crystal & symmetry & case & method & remark & result \\
\hline
θ-Al2O3 & C2/m & substitutional Hf on the Al site, at the Al site with 6 O neighbors (average distance 1.93 Å), spin moment 0 μB in the +1 charge state and 1 μB in the 0 charge state & HSE06 & from an extrapolated curve; such values missed their lab check & relaxation energy (charge 0, from the geometry of charge +1) 1.35 eV; Huang Rhys factor (charge 0, from the geometry of charge +1) 32 \\
diamond cubic Si & - & vanadium interstitial neighboring an Au substitutional, total magnetization (μB): 2 for q = +2, 1 for q = +1 & HSE06 & may be a broken-symmetry spin state; such values missed their lab check & relaxation energy (charge +2, from the geometry of charge +1) 0.09 eV; Huang Rhys factor (charge +2, from the geometry of charge +1) 4.3; effective phonon energy (charge +2, along the +2/+1 configuration coordinate) 21 meV; relaxation energy (charge +1, from the geometry of charge +2) 0.09 eV; Huang Rhys factor (charge +1, from the geometry of charge +2) 4.3; effective phonon energy (charge +1, along the +2/+1 configuration coordinate) 22 meV \\
monoclinic HfO2 & - & missing O atom neighboring substitutional Si on the Hf site, oxygen site having 3 hafnium neighbours, mean distance 2.08 Å, excess of spin-up over spin-down worth 1 μB at charge +1 and 0 μB at charge 0, charge 0 relaxed to a metastable form & HISS & one charge is never the lowest (negative U); such values missed their lab check & relaxation energy (charge +1, from the geometry of charge 0) 1.32 eV; Huang Rhys factor (charge +1, from the geometry of charge 0) 44; effective phonon energy (charge +1, along the +1/0 configuration coordinate) 25 meV; relaxation energy (charge 0, from the geometry of charge +1) 1.16 eV; Huang Rhys factor (charge 0, from the geometry of charge +1) 40; effective phonon energy (charge 0, along the +1/0 configuration coordinate) 24 meV \\
low quartz (SiO2) & - & missing O atom neighboring substitutional Ge on the Si site, total magnetization (μB): 0 for q = 0, 1 for q = -1 & DD-r2SCAN & the same atoms are lower as another defect; such values missed their lab check & relaxation energy (charge 0, from the geometry of charge -1) 2.14 eV; Huang Rhys factor (charge 0, from the geometry of charge -1) 88; effective phonon energy (charge 0, along the 0/-1 configuration coordinate) 21 meV; effective phonon energy (charge -1, along the 0/-1 configuration coordinate) 23 meV; emission width at 0 K (hole capture at charge -1) 0.64 eV \\
4H-SiC & - & missing Si atom neighboring antisite C on the Si sublattice, h and k Si sites, moment 0 μB for q = 0 and 1 μB for q = -1, metastable structure for q = -1 & HSE06 & the spin is unsure; may be a broken-symmetry spin state; such values missed their lab check & relaxation energy (charge 0, from the geometry of charge -1) 0.33 eV; Huang Rhys factor (charge 0, from the geometry of charge -1) 5.2; effective phonon energy (charge 0, along the 0/-1 configuration coordinate) 55 meV; relaxation energy (charge -1, from the geometry of charge 0) 0.29 eV; Huang Rhys factor (charge -1, from the geometry of charge 0) 4.7; effective phonon energy (charge -1, along the 0/-1 configuration coordinate) 52 meV \\
wurtzite GaN & - & substitutional Li on the Ga site neighboring substitutional B on the Ga site, total magnetization (μB): 1 for q = -1, 0 for q = -2 & r²SCAN & from an extrapolated curve; such values missed their lab check & relaxation energy (charge -1, from the geometry of charge -2) 0.44 eV; Huang Rhys factor (charge -1, from the geometry of charge -2) 9.0 \\